{"formula": "BaMg2FeH8", "sg": "P-3m1", "xc": "PET-OMat-S (machine-learned potential)", "atomic volume [Å³/atom]": 10.5}
{"formula": "Ni6Pt5V(001) surface", "sg": "Immm, orthorhombic", "case": "film thickness 16.9 Å", "xc": "PET-OMat-S (machine-learned potential)", "surface energy σ [J/m^2]": 1.93}
{"formula": "CdLi2Ag2Au4", "sg": "C2/m, monoclinic", "xc": "r2SCAN", "atomic volume [Å³/atom]": 17.0}
{"formula": "Cd3MgS3Te", "sg": "Cm, monoclinic", "case": "point defect Bi_Te (next to 3 Cd and 1 Mg), 1 in every 4 substituted", "xc": "r2SCAN+D4", "remark": "doubtful", "net spin magnetization integrated over the cell [Bohr magnetons]": 0.333, "maximum spin magnetic moment on a single atom [Bohr magnetons]": 0.103}
{"formula": "Al3Rh(0001) surface", "sg": "P6_3/mmc, hexagonal", "case": "film thickness 15.5 Å", "xc": "PBEsol", "calculated E_gap [eV]": 0.00}
{"formula": "Zr4C2O", "sg": "C2/m, monoclinic", "xc": "PBEsol", "Debye characteristic temperature from elastic data [K]": 547.8}
{"formula": "Cu3YSr2O6", "case": "(101)-oriented film, around 11 Å in thickness, indices relative to the ordered structure's axes", "xc": "vdW-DF-C09", "density of states within about 0.2 eV of the Fermi energy [states/eV per atom]": 0.310}
{"formula": "CuNi4La", "sg": "P-6m2, hexagonal", "case": "point defect Au_Cu, 1 in every 6 substituted", "xc": "PBEsol+DMFT", "maximum long-time d-shell magnetic moment in the paramagnetic phase [Bohr magnetons]": 0.178, "instantaneous d-shell moment (maximum over sites) [Bohr magnetons]": 1.019}
{"formula": "InB5P3As3", "sg": "Cm", "case": "neutral As vacancy (next to 4 B), 36-atom cell", "xc": "v2-sregTM", "density of states within about 0.4 eV of the Fermi energy [states/eV per atom]": 0.167}
{"formula": "Nb3N(100) surface", "sg": "Pnma, orthorhombic", "case": "film thickness 11.0 Å", "xc": "HSE06", "remark": "doubtful: it includes the strain energy of another functional's geometry", "surface energy σ [J/m^2]": 2.53}
{"formula": "AlAu2Ti(110) surface", "sg": "P4/mmm, tetragonal", "case": "film thickness 8.6 Å", "xc": "r2SCAN", "maximum spin magnetic moment on a single atom [Bohr magnetons]": 1.235}
{"formula": "Zn3MgCd2O6", "sg": "Cm, monoclinic", "xc": "SCAN+rVV10", "remark": "doubtful: it includes the strain energy of another functional's geometry", "formation energy referenced to the P21 phases of CdZn2O3 and CdMg2O3 [meV atom⁻¹]": -0.461}
{"formula": "Au2Ni7", "sg": "P-31m, trigonal", "xc": "r2SCAN", "density of states within about 0.4 eV of the Fermi energy [states/eV per atom]": 1.137, "electron spin polarization in an energy window around E_F [%]": -70.73, "maximum spin magnetic moment on a single atom [Bohr magnetons]": 0.824}
{"formula": "HgCdMgTe3", "sg": "Cm, monoclinic", "case": "point defect Al_Hg, 1 in every 6 substituted", "xc": "HSE06", "calculated largest gap near E_F [eV]": 1.434, "calculated energy of the lowest unoccupied state relative to the highest occupied state [eV]": 0.000}
{"formula": "PtRh2Ir", "sg": "R-3m, rhombohedral", "xc": "HSE12s", "calculated E_gap [eV]": 0.00}
{"formula": "In2Y6N(111) surface", "sg": "Fm-3m, cubic", "case": "film thickness 11.1 Å", "xc": "r2SCAN+D3(BJ)-ATM", "surface energy σ [J/m^2]": 1.19}
{"formula": "Sn2Zr2S7Se", "sg": "Pm, monoclinic", "xc": "rVV10", "formation energy per atom [eV per atom]": -1.01}
{"formula": "ScZrTi2P2", "sg": "I4mm", "case": "(100) surface, 5.5 Å film", "xc": "HSE06", "E_vac − E_F [eV]": 3.55}
{"formula": "CuNi", "case": "(001)-oriented film, thickness ≈ 8 Å, indexed as {10-11} in the underlying hexagonal cell, Co substituted for the outermost Cu", "xc": "vdW-DF-cx", "remark": "doubtful: the cells may differ in a second way, such as a distortion that only some of them made, so their differences needn't come from the stated change", "E_vac − E_F [eV]": 4.64}
{"formula": "L10 IrV", "sg": "P4/mmm, tetragonal", "case": "point defect Rh_Ir, 1 in every 16 substituted", "xc": "r2SCAN", "lattice constant a [Å]": 2.738, "unit-cell edge length c [Å]": 3.637, "lattice volume change on a per-atom basis [%]": -0.093}
{"formula": "Sr6S5Se", "sg": "C2/m, monoclinic", "case": "point defect Lu_Sr (site 1 of 2), 1 in every 24 substituted", "xc": "EV93", "calculated largest gap near E_F [eV]": 2.872, "calculated energy of the lowest unoccupied state relative to the highest occupied state [eV]": 0.000}
{"formula": "Zn2AlIr6Nb3Ca3", "sg": "F222, orthorhombic", "xc": "HSE06", "density of states within about 0.4 eV of the Fermi energy [states/eV per atom]": 0.447}
{"formula": "Zn2Ca2Sr3Ba5", "sg": "Imm2, orthorhombic", "xc": "MS-B86bl", "remark": "doubtful: it includes the strain energy of another functional's geometry", "formation energy per atom [eV per atom]": -0.03}
{"formula": "SmCo2B2", "sg": "I4/mmm", "case": "(101) surface, 6.6 Å film", "xc": "PBEsol", "mean NN distance [Å]": 2.107, "extent of the slab's atomic coordinates along the surface normal [Å]": 5.294, "minimum atomic pair distance r_min [Å]": 1.882}